Simulation summary

Compound & Symmetry & Functional & Remark & Total energy with respect to the P63mc structure [meV/atom] \\
\hline
cubic BaO & F-43m & r2SCAN+D3(BJ)-ATM & - & 1.72 \\
tetragonal CdS2Zn & P-4m2 & Stillinger-Weber (force field) & - & -6.84 \\
hexagonal BaO3Pd & P63/mmc & LDA & - & 14.91 \\
hexagonal CuSnZr & P-6m2 & LDA & doubtful: it includes the strain energy of another functional's geometry & 37.06 \\